Computed values

ωB97M-V//r2SCAN+rVV10 gives the reaction Hf* + 4 F* + 4 Hhfac(g) → Hf vacancy + Hf(hfac)4(g) + 4 HF(g) at a top Hf atom (originally bonded to 6 F) on HfF4 (100) (periodic surface cell, 1.52 nm² in area) (remark: r2SCAN+rVV10 missed its lab check on which materials etch) an energy of the overall reaction per atom removed of 2.71 eV. r2SCAN+rVV10 predicts that the reaction Hf* + 4 F* + 2 H2(g) → Hf vacancy + HfH2F2(g) + 2 HF(g) at a top Hf atom (originally bonded to 6 F) on amorphous HfF4 (1.39 nm² cell) (remark: this method missed its lab check on which materials etch; one site of one small amorphous model) has an energy of the overall reaction per atom removed of 7.50 eV.